DFT results

Q: What does r2SCAN molecular dynamics give for one impact of a neutral 25 eV Kr atom on Br/Si(100)-(2×1) (two Br per dimer, one on each atom) (normal incidence at 0 K, aimed 0.1 Å off the highest Si, the path missing an Br 2.1 Å above the top by 0.77 Å and a top-level Si by 0.10 Å) (remark: one trajectory, not a mean)?
A: The Kr projectile depth at deepest penetration (from the topmost host atom, positive downward) is -2.76 angstrom, the projectile–Br distance of closest approach is 1.85 angstrom, the projectile–Si distance of closest approach is 3.15 angstrom, the energy of the most energetic Si recoil in the target is 1.69 eV and the energy of the most energetic Br recoil in the target is 15.51 eV.